Calculated properties

When an isolated pair of neutral Sb and Hg atoms (lowest electronic state found, positive if the Hg end is positive) is calculated with scalar-relativistic r2SCAN, the electric dipole moment μ(r = 2.6 Å) is -0.20 D, the electric dipole moment μ(r = 2.8 Å) is -0.08 D and the electric dipole moment μ(r = 3 Å) is -0.01 D.
When a full inhibitor layer of phenol (bound by phenol → C6H5O* + H*, opening a bond of the surface) on methyl-terminated amorphous SiO2 with residual OH (2.8 Si-CH3 and 1.4 OH per nm²), a model of SiOCH (1.45 nm² cell, 3.4 molecules per nm²) is calculated with r2SCAN+rVV10 (remark: one patch of a glass that a learned potential made; the layer with a gap isn't in its best packing; the slab may have a lower form; this layer may not form), the maximum gap diameter in the layer after loss of its most weakly bound molecule is 3.8 Å.
When wurtzite AlN with 4.17% Zn and 4.17% Si on the cation sublattice (stress-free, one quasi-random Al44Zn2Si2N48 cell) is calculated with r2SCAN+rVV10, the cell volume normalised by the number of cation sites is 20.74 Å³, the c/a ratio is 1.606 and the average internal parameter u is 0.3810.
We ran r2SCAN + spin-orbit coupling + Boltzmann transport with a constant mean free path on Y2Pt in Pnma (r2SCAN structure, axes b < a < c) (remark: not checked against measurements) and found that its transverse orbital magnetoresistance ratio averaged over three axes for field times mean free path of 100 T nm is 2.1 %, its transverse orbital magnetoresistance ratio averaged over three axes for field times mean free path of 1000 T nm is 52 %, its orbital Δρ∥/ρ0 averaged over three axes at Bℓ = 100 T·nm is 0.68 % and its orbital Δρ∥/ρ0 averaged over three axes at Bℓ = 1000 T·nm is 14 %.
We ran PBEsol on HSE06 geometries on N on O's site in HfO2 in Pca21 (charge +2, spin 1/2, on the O site with 3 Hf at a mean 2.10 Å, about C1 symmetry, nucleus: Hf with 6 O at 1.99 to 2.28 Å and 1 N at 2.10 Å, 2.1 Å from the atom with the most spin) (remark: the electron may be partly the host's own) and found that its N↑ − N↓ in the atom's Voronoi cell is 0.004 electrons.
We ran r2SCAN+rVV10 on the 180° ferroelectric domain wall on (100) in tetragonal PbTi0.667Hf0.333O3 (one random arrangement of 180 sites) and found that its a-axis length of the single-domain crystal is 3.963 Å and its c-axis lattice parameter (single domain) is 4.150 Å.
We ran LAK on r2SCAN geometries on an O atom (bonded to 2 Ga and 1 Zn; 2.42 Å from the defect) at an O vacancy (charge 0; the missing O was bonded to 1 Ga and 2 Zn; nearest metals Ga at 1.4 Å, Zn at 1.8 Å, Ga at 2.9 Å, Zn at 3.1 Å and Ga at 3.8 Å) in InGaZnO4 (amorphous, low density, 5.53 g/cm³) (remark: such values missed their lab check; a learned potential made the glass) and found that its ¹⁷O NMR quadrupolar coupling parameter C_Q is 3.79 MHz.
We ran DD-r2SCAN on interstitial W in wurtzite GaN in P63mc (net spin 0 μB at charge +4 and 1 μB at charge +3, in a metastable form at charge +4) and found that its total mass-weighted distortion ΔQ (+4/+3) is 2.83 amu^½ Å and its maximum atomic displacement between charge states +4 and +3 is 0.26 Å.
We ran hybrid DFT (HSE06) on interstitial H in amorphous In-Zn oxide (In:Zn = 1:2) (mean over 5 sites with 3 Zn around the hydroxyl's O, Fermi level at the conduction band minimum, against ½H2) (remark: a learned potential made the glass; not checked against measurements) and found that its E^f (q = +1) is -0.98 eV.
We ran r2SCAN on HSE06 geometries on a nitrogen–aluminum divacancy in w-aluminum nitride (charge +1, spin 1/2, about C1 symmetry, nucleus: Al with 4 N at 1.88 to 1.90 Å, 4.62 Å from the atom with the most spin) (remark: the isotropic part lacks core polarization) and found that its ²⁷Al Fermi contact coupling A_iso is 5.97 MHz and its ²⁷Al dipolar hyperfine coupling b (A∥ = a_iso + 2b) is 1.08 MHz.
When polar orthorhombic HfO2 (No. 29) with 3.12% of the anions replaced by N and 1.56% of the O sites vacant to balance charge (stress-free, Hf32O61N2 cell) is calculated with hybrid DFT (HSE06) (remark: not checked against measurements), the lattice constant a is 5.240 Å, the lattice parameter b is 5.037 Å and the unit-cell dimension along the c axis is 5.079 Å.
When Na on Si's site in GeSi3 in P-4m2 (an ordered alloy, on the 2g site with 2 Si + 2 Ge neighbours at a mean 2.38 Å) is calculated with DD-RSH-CAM, the shortest Na–Si bond length, q = +1 is 2.69 Å, the Δr(Na) from the lattice site, q = +1 is 0.76 Å, the shortest Na–Si bond length, q = 0 is 2.67 Å, the Δr(Na) from the lattice site, q = 0 is 0.76 Å, the shortest Na–Si bond length, q = -1 is 2.73 Å and the Δr(Na) from the lattice site, q = -1 is 1.04 Å.
When an isolated Se⁰–Ir⁰ atom pair (lowest electronic state found, spin-unrestricted) is calculated with scalar-relativistic r2SCAN, the ⟨S^2⟩ at 0.8 Å separation is 0.75, the ⟨S^2⟩ at 0.9 Å separation is 0.75, the ⟨S^2⟩ at 1 Å separation is 3.76, the ⟨S^2⟩ at 1.1 Å separation is 3.76, the ⟨S^2⟩ at 1.2 Å separation is 0.76 and the ⟨S^2⟩ at 1.3 Å separation is 0.76.
We ran r2SCAN-D4//ωB97X-D3(BJ) on the gas-phase ion-pair formation e⁻ + PtBr(CO) → Pt(CO)⁺ + Br⁻ + e⁻ (remark: not checked against measurements) and found that its Eth (thermochemical, 0 K) is 8.81 eV.
When the transition state for N penetration into the Ta(110) surface (1.6 N atoms/nm², between its most stable site on the surface and that up to 2.15 Å deep) is calculated with rev-vdW-DF2, the height of N relative to the top atomic plane of the clean surface is -0.29 Å, the distance between N and the closest Ta atom is 1.95 Å and the partial charge on N from Bader analysis is -1.53 e.
When a tin–oxygen divacancy in rutile tin dioxide (charge -2, atom: Sn with 6 O at 1.94 to 2.16 Å, 3.0 Å from the defect) is calculated with r2SCAN ΔSCF (remark: such values missed their lab check, which had only other elements), the ΔBE(Sn 3d) vs. defect-free bulk is -1.48 eV, the Sn 3d initial-state CLS vs. defect-free bulk is -1.48 eV and the core-hole screening component of the tin 3d XPS chemical shift vs. the defect-free crystal is 0.00 eV.